compound; case; functional; remark; result
periclase (magnesium monoxide); Co_Mg, charge +1, atom: Mg with 6 O at 2.08 to 2.25 Å, 4.2 Å from the defect; HSE06 ΔSCF on r2SCAN geometries; "such values missed their lab check, which had only other elements; the ground state's spin is unsure; the frozen core may make Mg's shifts 10 to 20% too large"; core-level Mg 2p binding-energy shift (relative to the perfect crystal) 0.47 eV
thermal ALD Mo on Mo(111), pulse sequence Mo(C6H6)2 → O2 → H2; doses: 10 Pa for 2 s then 100 Pa for 10 s then 100 Pa for 10 s, with 5 s purges; a mean-field microkinetic model on r2SCAN+rVV10//rev-vdW-DF2 (worse than guessing on published processes); "this model missed its lab check; the model has no sink for the precursor's carbon, so any that stays limits growth; saturation is unsure, as dense layers rebuild the surface; self-limited growth, with solid MoO2 favoured"; net Mo growth per cycle (300 °C) 1.5 atoms/nm²
non-crystalline Ga-Zn oxide of metal composition Ga:Zn = 2:1; "Zn atom (bonded to 3 O and 1 H; to 5 O without the defect; 1.93 Å from the defect) at an O vacancy holding two H (charge 0; as two H on metals; the missing O was bonded to 2 Ga and 2 Zn; nearest metals Ga at 2.2 Å, Ga at 2.4 Å, Zn at 2.5 Å, Zn at 2.6 Å and Ga at 3.6 Å)"; LAK on r2SCAN geometries; "such values missed their lab check; a learned potential made the glass"; quadrupole coupling C_Q of ⁶⁷Zn 30.5 MHz
bare (110) surface of rutile SnO2; etch step NF3(g) → 2 F (each on 1 Sn) + NF (on 1 O) (NF3 breaking its N-F bond), 1.29 nm² surface cell; r2SCAN+rVV10; "not checked against measurements; sensitive to the slab's thickness"; "adsorption energy before reaction (negative if bound) -0.51 eV; reaction energy (from the separated reactants to the product) -3.66 eV"